* Ca2Pt3PdSi4 in C222, Pd_Ca⁰, 30 atoms/cell: PBEsol density of states within about 0.4 eV of the Fermi level 0.423 states/eV per atom
* Y2CoNiB2N2 in P-4m2, Co_N⁰, 32 atoms/cell: HSE12s density of states within about 0.4 eV of the Fermi level 0.264 states/eV per atom
* Rh3Zn2Sb in P-3m1: SCAN+rVV10 density of states within about 0.2 eV of the Fermi level 0.519 states/eV per atom
* Al2MoO6 in P42/mnm: HSE06 theoretical smallest direct gap 2.323 eV
* cadmium(II) oxide in P63/m, (0001) facet, t_film = 5.6 Å: r²SCAN surface energy 0.74 J/m2; vs observed: CdO (Fm-3m): mean surface energy 0.5 J/m² (rough surface enthalpy from heat of dissolution of powder, heat of solution calorimetry)
* La2CoCuC in P4/mmm: HSE06 density of states within about 0.4 eV of the Fermi level 0.407 states/eV per atom
* cubic perovskite potassium tantalum oxide, Re_Ta, substitution level 1/7: HSE06 (remark: doubtful: it includes the strain energy of another functional's geometry) substitution energy 6.26 eV
* PtPd4Se8 in R-3m, Mo_Pd (site 1 of 2), 6.25% Mo substitution: r²SCAN lattice constant a 7.413 Å, lattice constant c 18.23 Å, change in volume per atom 0.395 %